{"formula": "uncovered (110) face of molybdenum", "case": "band of the Ga-C stretch of CH3 bonded to Ga and Mo (one mode per cell) at the reacting site after the step GaMe3 → GaMe2* + Me*, cell area 1.1 nm²", "xc": "PBEsol", "remark": "such values missed their lab check in r2SCAN+rVV10; the product may have lower forms", "harmonic vibrational frequency [1/cm]": 437}
{"formula": "3C-SiC", "sg": "F-43m", "case": "Cu-on-Si substitution (Cu_Si), 3C polytype, charge 0, spin 3/2, about Td symmetry, nucleus: Si with 4 C at 1.88 to 1.89 Å, 6.17 Å from the atom with the most spin, mean of 12 alike", "xc": "DD-PBE0 on HSE06 geometries", "remark": "the isotropic part lacks core polarization", "²⁹Si Fermi contact term [MHz]": -0.27, "²⁹Si anisotropic hyperfine parameter b (with A∥ = a + 2b) [MHz]": -0.29}
{"formula": "clean Si0.5Ge0.5(100)-p(2×2) with buckled dimers", "case": "Cl atom (bonded to Si of the surface) of reacted BCl3 (split into BCl2 (on Ge) and Cl (on Si)), coverage 0.82 × 10¹⁴ cm⁻²", "xc": "PBEsol ΔSCF on r2SCAN+rVV10 geometries", "remark": "its lab check passed, but had no case like this; one random arrangement of the alloy; other products may be lower", "binding energy Eb of the chlorine 2p3/2 level with respect to the vacuum level of the surface without adsorbates (calibrated to one measured line) [eV]": 203.82}
{"formula": "P_Si + H near the Si4O5N2/Si(001) interface", "case": "d_int = 1.0 Å (in Si, from interface #1)", "xc": "r²SCAN", "remark": "one site in one model; a metastable level in HSE06; the same calculation in HSE06 missed its lab check", "Fermi energy relative to the Si VBM at which charge states +2 and +1 are equally stable [eV]": 0.07}
{"formula": "near-interfacial In_i defect in an a-Al2O3/a-InGa3Zn2O8 stack", "case": "depth 1.7 Å in amorphous InGa3Zn2O8 measured from interface 1, bonds to 5 O in the +3 charge state and to 3 O and 1 Zn in the +1 state", "xc": "TASK", "remark": "one site in one model; the glass itself may hold the carrier; includes a wider rearrangement of the stack; not converged with the cell's size; the same calculation in HSE06 missed its lab check", "(+3/+1) charge transition level above the a-InGa3Zn2O8 VBM [eV]": 2.35}
{"formula": "aqueous conversion of [Ba(H2PO4)(H2O)8]⁺ (capped square antiprismatic, singlet, ligand bound by 1 phosphoryl O, protonated at phosphoryl O ×2) to [Ba(H2PO4)(H2O)7]⁺ (dodecahedral, singlet, ligand bound by 1 phosphoryl OH, protonated at coordinated phosphoryl O and phosphoryl O)", "case": "balanced by liquid water; ligand, in any protonation state: phosphate", "xc": "ωB97M-V/SMD//B3LYP-D4 with no outer waters", "remark": "not checked against measurements", "standard Gibbs energy change at 25 °C [kJ/mol]": -7.3}
{"formula": "a-InGaZnO (In:Ga:Zn = 10:1:1)", "case": "In atom (with a share of the trapped electrons; neighbours O at 2.09, 2.21, 2.32 and 2.38 Å; nearest metal In at 3.03 Å; 2.85 Å from the defect) at interstitial H (charge -1; as a hydroxyl; nearest metals Zn at 2.5 Å, In at 2.6 Å, In at 2.8 Å, In at 2.9 Å and In at 3.3 Å)", "xc": "r²SCAN", "remark": "not checked against measurements; a learned potential made the glass; it may ionize in a larger cell; metals trap two of the electrons, and in HSE06 such forms are almost never as stable as charge +1; without the cell's charged background, about 0.2 eV higher per unit of positive charge; with the core hole its sign may differ", "ΔEB(In 1s, initial state) with respect to the pristine-film In average [eV]": 0.16, "initial-state chemical shift of the In 1s XPS binding energy from the same atom's defect-free value [eV]": 0.11}
{"formula": "O at a subsurface interstitial site of Ru(10-10)", "case": "adsorbate density 14.4 O nm⁻² (10/cell), lowest-energy position of the weakest-bound atom for depths from 2.15 to 4.3 Å, remaining adsorbates on the surface", "xc": "rev-vdW-DF2", "remark": "this method missed its lab check on pure metals; reference state: metastable, as a structure with a displaced host atom lies lower", "E − E(O on surface) [eV]": 0.93}
{"formula": "anatase TiO2/SnO2 (100) superlattice", "case": "2 and 1 cation planes in turn, stress-free, space group Imma, the ideal anatase cell's axes", "xc": "PBEsol", "remark": "the same calculation in PBEsol on the r2SCAN+rVV10 structure missed its lab check", "optical relative permittivity parallel to a": 5.73, "optical dielectric constant along the b axis": 5.52, "high-frequency dielectric constant along c": 5.52}
{"formula": "reaction Mo(cyclo[CCHCHCHCHCH])* → Mo* + cyclo[CCHCHCHCHCH]* on Mo/Si-terminated tetragonal MoSi2(110)", "xc": "rev-vdW-DF2", "remark": "this method puts whole depositions too far uphill", "reaction energy relative to isolated adsorbed species, without coadsorbate interactions [eV]": 1.34}
{"formula": "Hf(NH2)F3* fragmentation step giving HfF3* + NH2* on a HfN(100) slab with an Hf/N mixed termination", "xc": "RPBE//rev-vdW-DF2", "forward barrier Ea,fwd, referenced to the adsorbed reactant [eV]": 0.94}
{"formula": "bare monoclinic ZrO2(-111)", "case": "surface O atom (bonded to 2 Zr, and to Al of the adsorbate; level with the adsorbate-free surface's top heavy atom) beside intact adsorbed AlCl3, coverage 0.75 per nm²", "xc": "PBEsol ΔSCF on r2SCAN+rVV10 geometries", "remark": "its lab check passed, but had no case like this; at best metastable, as a reacted form is lower", "binding energy Eb of the oxygen 1s level with respect to the vacuum level of the surface without adsorbates (calibrated to one measured line) [eV]": 535.44, "O 1s CLS relative to the substrate component [eV]": 0.10}
{"formula": "wurtzite Al0.75Sc0.25N with Si on 6.25% of the cation sites and compensating vacancies on 2.08% of the cation sites", "case": "(0001) film at +3% biaxial strain, one quasi-random Al32Sc12Si3N48 cell, uniform polarization reversal through the layered hexagonal structure", "xc": "LDA", "remark": "not checked against measurements", "ferroelectric switching barrier [meV per formula unit]": 79.4, "energy offset of the reversed-polarization state from the starting state, without dopant migration [meV per formula unit]": 1.2, "ferroelectric polarization Ps along c, half of the total reversal 2P_s [μC/cm²]": 94.3}
{"formula": "a-Ga-Zn-O (cation ratio Ga:Zn = 2:1)", "case": "O atom (bonded to 2 Ga and 1 Zn; 3.02 Å from the defect) at an O vacancy with one H 3.4 Å away (charge +1; as H on metal; the missing O was bonded to 2 Ga and 1 Zn; the metals nearest to the vacant site are Ga at 1.7 Å, Ga at 2.0 Å, Zn at 2.1 Å, Ga at 3.3 Å and Zn at 3.4 Å)", "xc": "HSE06 on r2SCAN geometries", "remark": "such values missed their lab check; a learned potential made the glass", "¹⁷O QCC (C_Q) [MHz]": 4.70}
{"formula": "uncovered (111) face of rhodium", "case": "O atom (in CO; bonded to C; one of 2 alike) of the adsorbed product of the step Co(C5H5)(CO)* → Co(C5H5)* + CO* (earlier: CoCp(CO)2 dissociates at its bond to CO), coverage 1.01 × 10¹⁴ cm⁻²", "xc": "r2SCAN+rVV10", "remark": "may be in another magnetic state; the product may have lower forms", "r(O-C) [angstrom]": 1.19, "vertical offset Δz from the highest non-H atom of the pre-adsorption surface [angstrom]": 2.6}
{"formula": "bixbyite In2O3", "case": "Cd-on-In substitution (Cd_In), at the In site with 6 O neighbors (average distance 2.19 Å), spin moment 2 μB in the +1 charge state and 1 μB in the 0 charge state", "xc": "HSE06", "remark": "the same atoms are lower as another defect; such barriers missed their lab check, and real ones can be far lower", "Marcus barrier for electron capture in charge state +1 [eV]": 0.93}
{"formula": "N2 adsorbed on a (111) iridium surface already carrying 3.1 acetylacetonate groups per square nanometer", "case": "1.61 nm² cell, acac: acetylacetonate", "xc": "rev-vdW-DF2", "remark": "the layer rearranges into a lower form than its reference; the layer has a lower arrangement that the search missed; the search may have missed a lower arrangement of the layer", "sum of net atomic Bader charges over the adsorbate [e]": -0.30, "Δφ on adsorption [eV]": 0.04, "highest harmonic wavenumber of the adsorbate [1/cm]": 2066}
{"formula": "oxidative attack of aqueous HO2⁻ on the Si–Ge bond of the Si(GeH3)(OH)2–GeH3 cluster model of SiGe", "case": "with 2 extra water molecules treated explicitly, 1 mol L⁻¹ etchant, oxidation via a multistep mechanism", "xc": "ωB97M-V/C-PCM//B3LYP-D4", "remark": "this method missed its lab check", "relative Gibbs energy of the pre-reactive complex (25 °C, separated reactants as zero) [kJ/mol]": -17.8, "Gibbs free energy change for forming the intermediate adduct from the separated reactants at 25 °C [kJ/mol]": -22.5, "relative free energy ΔG of transition state 2 (H transfer accompanying Ge–O formation and rupture of Si–Ge and O–O) at 25 °C with the separated reactants taken as zero [kJ/mol]": -4.3, "free energy of the product complex with respect to the isolated reactants at 25 °C [kJ/mol]": -480.2}
{"formula": "(2×1)-reconstructed Si(100) surface with each dimer atom capped by one F", "case": "Al atom (bonded to 3 C, and to F of the surface) of intact adsorbed AlEt3, coverage 0.85 × 10¹⁴ cm⁻²", "xc": "r2SCAN+rVV10", "remark": "at best metastable, as a reacted form is lower", "shortest Al–C bond length [angstrom]": 1.96, "maximum Al–C bond length [angstrom]": 1.99, "Al–F(surf) bond length [angstrom]": 2.12, "vertical offset Δz from the highest non-H atom of the pre-adsorption surface [angstrom]": 2.0}
{"formula": "a-In-Ga-O (cation ratio In:Ga = 1:1)", "case": "H atom (neighbours Ga at 1.60 Å (which has 2 O), In at 2.02 Å (5 O); nearest O at 2.36 and 2.43 Å) at an O vacancy with one H 2.4 Å away (charge -1; as H on metal; the missing O was bonded to 1 In and 2 Ga; the metals nearest to the vacant site are Ga at 1.3 Å, In at 1.9 Å, Ga at 2.2 Å, Ga at 3.6 Å and In at 3.6 Å)", "xc": "r²SCAN", "remark": "such values missed their lab check, which had only other elements; a learned potential made the glass; metals trap two of the electrons, and in HSE06 such forms are almost never as stable as charge +1", "²H quadrupole coupling C_Q (eQV_zz/h) [MHz]": 0.092, "EFG asymmetry parameter η": 0.04}
{"formula": "α-cristobalite SiO2(101) surface with 4.9 single silanol groups per nm²", "case": "loss peak (mostly the O-H stretch of hydrogen-bonded OH bonded to Si) in the infrared difference spectrum (after less before, reacting groups only, field normal to the surface, 20 cm-1 line width) of the step O-MoCl4* + SiH4 → O-MoHCl3* + SiH3Cl (earlier: MoCl5 binds at O-H and loses Cl as HCl), cell area 1.6 nm²", "xc": "r2SCAN+rVV10", "remark": "such values missed their lab check in r2SCAN+rVV10; noisy force constants; the product may have lower forms", "harmonic vibrational frequency [1/cm]": 3635}
{"formula": "Hf0.5Zr0.5O2, tetragonal, S.G. P42/nmc, C on 1.56% of anion sites, compensating O vacancies on 1.56% of O sites", "case": "fully relaxed, single Hf16Zr16CO62 SQS", "xc": "r2SCAN+rVV10", "remark": "the cell is held, and may deform if free", "average Z*_Born(Hf) [e]": 5.29, "average Z*_Born(Zr) [e]": 5.34, "average Z*_Born(O) [e]": -2.69, "average Z*_Born(C) [e]": -3.45}
{"formula": "InAl3As4", "sg": "P-43m", "case": "Ge-on-In substitution (Ge_In), atomically ordered alloy", "xc": "DD-RSH-CAM", "remark": "a lower state may be missing; a further charge may be stable; this method missed its lab check", "highest thermodynamically stable charge state [e]": 1}
{"formula": "bilayer of PtSSe (Se-Pt-S from the bottom) on GaS sliding from AbbA BcA to AbbA CaB stacking", "case": "site letters run upward, cations lowercase and anions uppercase, layers constrained to equal in-plane lattice constants", "xc": "LDA", "remark": "not checked against measurements", "peak interlayer shear stress (out of AbbA CaB stacking) [MPa]": 446}